Crystal	Space group	Functional	CBM effective mass [m0]
Cs2H2Te	C2/c	HSE06	0.57